Computed values

Crystal, Space group, Functional, Result
NaEuP4O12, P21/c, r2SCAN, net magnetization 0.30 T
SrCaFeO4, I4mm, r2SCAN+U, net magnetization 0.53 T; P(EF) 100 %
CrMn2CoN (chromium manganese cobalt nitride), P4/mmm, r2SCAN, net magnetization 1.15 T; P(EF) -30 %
Sc5Ga2Si (scandium gallium silicide), I4/mcm, r2SCAN, net magnetization 0.066 T; P(EF) 53 %
LaMgOsO6 (lanthanum magnesium osmium oxide), P312, r2SCAN, net magnetization 0.097 T; P(EF) 100 %
SrInPuO6 (strontium indium plutonium oxide), P-31c, r2SCAN, net magnetization 0.083 T
Cs2HgPu3O12 (cesium mercury plutonium oxide), P-1, r2SCAN+U, net magnetization 0.14 T
Zr2V3Co, Amm2, r2SCAN, net magnetization 0.030 T; P(EF) 7 %